compound; space group; case; functional; remark; result
K2GeWF12; Cmmm; using the K2SnWF12 cell parameters; DFT (LDA); -; calculated VBM–CBM gap 1.88 eV
Al2ScInN4; P2/m; -; DFT-r2SCAN; -; average volume per atom 10.1 Å3/atom
NbVMoO8; Cm; +2% uniaxial strain along [001], other dimensions held; PET-OMat-S (machine-learned potential); -; "E_strained − E_unstrained 1.291 meV atom⁻¹; uniaxial stress (tension positive) 1.364 GPa"
4H-tin diselenide; P63mc; -3% equibiaxial strain in (0001); PBE+D3(BJ); -; "E_strained − E_unstrained 18.41 meV atom⁻¹; mean in-plane stress σ∥ (positive = tensile) -4.028 GPa"
Sc2LaAlO6; R3; -; MACE-MPA-0 (machine-learned potential); -; "single-crystal elastic constant C44 53.34 GPa; VRH Poisson's ratio 0.318; isotropic aggregate VP 6.930 km/s; aggregate shear-wave velocity VS 3.582 km/s; Debye characteristic temperature from elastic data 518.0 K"
Ge4S2SeTe; Pm; -; rev-vdW-DF2; -; calculated VBM–CBM gap 0.65 eV
rock-salt TiN; Fm-3m; -; revPBE; -; "density of states within about 0.2 eV of the Fermi energy 0.425 states/eV per atom; average Fermi velocity 7.028 10⁵ m/s"
GeSiO4; F-43m; using the ZrSiO4 cell parameters; DFT-HSE06; -; calculated minimum vertical band gap 3.276 eV
FeCdIn8; C222; -; SevenNet-l3i5 (machine-learned potential); doubtful: it relaxed to a cell whose proportions differ from the given one's by over 8%; average volume per atom 25.2 Å3/atom
Sn2SSe3; P3m1; using the W2SSe3 cell parameters; DFT (LDA); -; density of states within about 0.2 eV of the Fermi energy 0.581 states/eV per atom
ScInN2; R-3m; under an applied pressure of 4 GPa; DFT-HSE06; -; calculated VBM–CBM gap 3.13 eV
SrCo2P2O8; P-1; -; PBE+U; -; magnetic moment per atom 0.23 μB per atom